DFT results

Within GGA-PBE, a neutral native bismuth interstitial (Bi$_{\mathrm{i}}$) in Li$_2$NbBiO$_6$ in R3 (40-atom cell, μ$_i$ = μ$_i$(pure element)) is found to have a defect formation energy of -2.77 eV.

Neutral antisite indium on the gallium sublattice (In$_{\mathrm{Ga}}$) in InGaO$_3$ in R3c (40-atom cell, μ$_i$ = μ$_i$(pure element)) was studied in r²SCAN (remark: doubtful: it includes the strain energy of another functional's geometry), where its defect formation energy equals 0.91 eV.